Computed values

Compound	System	Method	Remark	Segregation energy at the preferred site with respect to the substitutional position in bulk Cu (negative = exothermic) [eV]
fcc Cu Σ3(112)[1$\bar{1}$0] symmetrical tilt grain boundary with Ag solute	solute coverage of one atom per 0.63 nm²	PBEsol	the same calculation in r2SCAN missed its lab check	-0.24